DFT results

* orthorhombic Ti-Ta-W compound TiTa$_6$W$_5$(001) slab in #71, 6.8 Å film: HISS work function 5.08 eV
* Ag5Al4 in I4/mmm: HSE06 density of states within about 0.4 eV of the Fermi level 0.292 states/eV per atom
* tetragonal Ti-V-Mn compound TiV$_5$Mn$_4$(101) slab in #123, 11.2 Å film: HSE06 work function 3.93 eV
* ScInSe2 in R3m, (11-20) surface, 9.6 Å film: PBEsol surface energy 0.57 J/m²